{"compound": "solid Al3Dy(Me)12", "system": "molecular crystal, space group P21/c, 8 formula units per primitive cell", "method": "rev-vdW-DF2", "crystal density [g/cm^3]": 1.405, "unique-axis lattice constant [Å]": 17.381}
{"compound": "CH2CHCH2 + O → CH2CHCH + OH reaction with all species adsorbed on Rh(100)", "method": "RPBE//rev-vdW-DF2", "remark": "not checked against measurements", "reaction energy for separately adsorbed reactants and products [eV]": -0.15}
{"compound": "α-quartz silicon dioxide", "space_group": "P3_221, trigonal", "system": "C_{Si}–S_{O} pair, charge -1, spin 1/2, about C1 symmetry, nucleus: Si with 4 O at 1.61 to 1.63 Å, 2.62 Å from the atom with the most spin", "method": "HSE06", "remark": "a lower, rearranged state exists; the isotropic part lacks core polarization", "²⁹Si Fermi contact term [MHz]": -5.91, "²⁹Si anisotropic hyperfine parameter b (with A∥ = a + 2b) [MHz]": -1.64}
{"compound": "rhombohedral IGZO", "space_group": "R3m, rhombohedral", "system": "Gd_{In} defect, ordered model, neutral, 1e20 defects/cm³", "method": "PBEsol (partly with r²SCAN force constants) + T-matrix and Boltzmann transport", "remark": "the same calculation in r2SCAN missed its lab check; the real, disordered material conducts heat much less well", "average phonon-defect scattering rate at 0.5 THz [ns⁻¹]": 0.0053, "average phonon-defect scattering rate at 1 THz [ns⁻¹]": 0.093, "average phonon-defect scattering rate at 1.5 THz [ns⁻¹]": 0.65, "average phonon-defect scattering rate at 2 THz [ns⁻¹]": 16, "average phonon-defect scattering rate at 3 THz [ns⁻¹]": 27, "average phonon-defect scattering rate at 4 THz [ns⁻¹]": 33}
{"compound": "thermal ALD of ScSi on Sc/Si-terminated ScSi(010) (axes c < a < b) from ScCp3, then Si3H8", "system": "doses: 10 Pa for 2 s then 100 Pa for 10 s, with 5 s purges", "method": "a mean-field microkinetic model on rev-vdW-DF2 (worse than guessing on published processes)", "remark": "this model missed its lab check; the model has no silicide that is richer in Si; the precursor already loosens a ligand as it lands; the model has no sink for the precursor's carbon, so any that stays limits growth; no growth of ScSi, with solid C favoured; that may be false, as this functional puts deposition too far uphill", "net growth per cycle (GPC) of Sc at 400 °C [atoms/nm²]": 0.00}
{"compound": "4H-SiC", "space_group": "P63mc", "system": "vanadium (V, which isn't a vacancy) on Si's site next to interstitial C, 4H polytype, charge +2, Cs symmetry, local vibrational mode: the highest of 3 found about its light atoms", "method": "RPBE at r²SCAN's lattice", "remark": "further local modes may be missing", "mode frequency (harmonic) [cm^-1]": 1289}
{"compound": "fluorosilicate glass (SiOF) with 7% F (modelled as Si36F8O68)", "system": "reaction Si-O + HBr → Si-Br + H-O of one molecule with one Si-O bond, at one 1.63 Å bond picked for a low product, with the attacked Si bonded to 4 O, and the leaving O to 2 Si at an angle of 128° to the bond, at the transition state", "method": "r²SCAN+rVV10", "remark": "the glass is a bond-switching model; the highest of 2 saddles", "ν_imag (rest of the glass frozen) [cm^-1]": 383, "d(Si–O) between the attacked and leaving atoms [Å]": 1.75, "Si–Br_mol distance at the attacked Si [Å]": 3.21, "distance between the attacking molecule's bromine and the transferring hydrogen [Å]": 2.76, "separation between the departing oxygen and the hydrogen being transferred [Å]": 1.00}
{"compound": "amorphous As2Se3 network", "system": "one triplet O2 molecule", "method": "r²SCAN+rVV10", "remark": "not checked against measurements; a learned potential made the glass; the search can miss sites where the gas takes an electron or reacts; in some cells a lower path may be missing, or the top is approximate, as no saddle converged, or what the saddle joins is unconfirmed, or the barrier is only a lower bound for its path, or one of the path's saddles is unconfirmed, so the barrier may be too low", "gas permeation barrier, taken as the maximum insertion energy along the easiest path through the glass with respect to the free gas (median of 5 supercells) [eV]": 0.67, "ZPE-corrected permeation barrier (highest point on the lowest-barrier path through the glass, relative to the free gas, median of 5 cells) [eV]": 0.69, "energy barrier for diffusion along the easiest path through the glass (highest point minus lowest-energy site, median of 5 supercells) [eV]": 0.85, "ZPE-corrected diffusion barrier (highest point on the lowest-barrier path through the glass, relative to the most stable site, median of 5 cells) [eV]": 0.85}
{"compound": "amorphous Ga-Zn oxide (Ga:Zn = 5:1)", "system": "O atom (bonded to 3 Ga; to 2 Ga and 1 Zn without the defect; 2.23 Å from the defect) at an O vacancy holding two H (charge 0; as two H on metals; the missing O was bonded to 3 Ga; nearest metals Ga at 1.7 Å, Ga at 1.9 Å, Ga at 2.1 Å, Zn at 2.9 Å and Ga at 3.0 Å)", "method": "LAK on r²SCAN geometries", "remark": "such values missed their lab check; a learned potential made the glass", "¹⁷O quadrupolar coupling constant C_Q [MHz]": 5.89}
{"compound": "zinc blende GaN co-doped with 4.17% Sr and 4.17% Sn on the cation sites", "system": "stress-free, one quasi-random Ga44Sr2Sn2N48 cell", "method": "LDA", "remark": "not checked against measurements", "total energy relative to the wurtzite structure [meV per formula unit]": 28.0}
{"compound": "uncovered (111) face of platinum", "system": "C atom (in C12H9Co2O6; bonded to 3 H and C; one of 3 alike) of reacted dicobalt hexacarbonyl tert-butylacetylene (split into C12H9Co2O6 (on Pt) and H (on Pt)), coverage 0.94 per nm²", "method": "RPBE ΔSCF on r²SCAN+rVV10 geometries", "remark": "its lab check passed, but had no case like this; other products may be lower; a charge-transfer final state, so the main line may lie higher", "C 1s core-level binding energy relative to EF (calibrated against one experimental peak) [eV]": 283.75}
{"compound": "clean Cu(110) single-crystal surface", "system": "ordered monolayer of the thiol C6H6S (R-SH → RS* + ½ H2, R = phenyl), 3.72 molecules per nm², 1 per cell", "method": "BEEF-vdW on rev-vdW-DF2 geometries", "remark": "not checked against measurements", "work function Φ of the uncoated substrate [eV]": 4.66}
{"compound": "bare, unpassivated (110) GaAs", "system": "surface Ga atom (bonded to 3 As, and to N of the adsorbate; 0.2 Å below the adsorbate-free surface's top heavy atom) beside the adsorbed product of the step N2H4 → NHNH2* + H* (N2H4 dissociates at a bond to H), coverage 0.74 per nm²", "method": "HSE06 ΔSCF on r²SCAN+rVV10 geometries", "remark": "its lab check passed, but had no case like this; the product may have lower forms", "Ga 2p3/2 chemical shift referenced to the substrate's own Ga 2p3/2 line [eV]": -0.05}
{"compound": "a-InGaZnO (In:Ga:Zn = 2:1:1)", "system": "O atom (bonded to 2 Ga and 1 Zn; 2.94 Å from the defect) at interstitial H (charge +1; as a hydroxyl; nearest metals Ga at 2.4 Å, Ga at 2.6 Å, Ga at 2.8 Å, In at 3.1 Å and Zn at 3.1 Å)", "method": "LAK on r²SCAN geometries", "remark": "such values missed their lab check; a learned potential made the glass; the sign means little, as η is near 1", "¹⁷O quadrupolar coupling constant C_Q [MHz]": 4.20}
{"compound": "bixbyite indium sesquioxide", "space_group": "Ia-3, cubic", "system": "Ga_{In}–Mg_{In} pair, charge 0, spin 1/2, on the In site with 6 O at a mean 2.18 Å and the In site with 6 O at a mean 2.19 Å, about C1 symmetry, nucleus: Mg with 6 O at 2.09 to 2.19 Å, part of the defect, 2.15 Å from the atom with the most spin", "method": "HSE06", "remark": "a lower, rearranged state exists; the isotropic part lacks core polarization", "isotropic part of the ²⁵Mg hyperfine tensor [MHz]": 3.60, "axial component b of the ²⁵Mg hyperfine tensor (A∥ = A_iso + 2b) [MHz]": -0.24}
{"compound": "amorphous indium gallium oxide with an atomic In:Ga ratio of 2:1", "system": "O atom (bonded to 3 In and 1 Ga at 2.12 to 2.34 Å), defect-free, quenched sample 3", "method": "r²SCAN with semicore states", "remark": "such values missed their lab check; a learned potential made the glass", "¹⁷O quadrupolar coupling constant C_Q [MHz]": -1.27}